DFT results

LiSbS2 [R-3, No. 148] | r2SCAN shifted to the HSE06 gap | long-wavelength index of refraction 2.73 | optical permittivity ε_opt 7.47 | n(589 nm) 3.08 | birefringence in the long-wavelength limit 0.240 | birefringence (λ = 589 nm) 0.246 | direct absorption edge (α = 1 μm⁻¹) 2.35 eV
Pd14AuZn [Amm2] | r2SCAN meta-GGA | magnetic moment at the Au site 0.03 Bohr magnetons
BaTi4N6 [Cmcm] | r2SCAN meta-GGA | ΔH_f -1.50 eV per atom
ordered TiGe0.5Si1.5 [C222_1, No. 20] | r2SCAN meta-GGA | ε″ (interband, 0.5 eV) 22 | ε″ (interband, 0.75 eV) 25 | ε″ (interband, 1 eV) 25 | ε″ (interband, 1.25 eV) 25 | ε″ (interband, 1.5 eV) 23 | ε″ (interband, 2 eV) 20